DFT results

crystal  symmetry  theory  net magnetic moment μ [μB/atom]
Ru2Co3Ni2  R3m, no. 160  PBEsol  0.71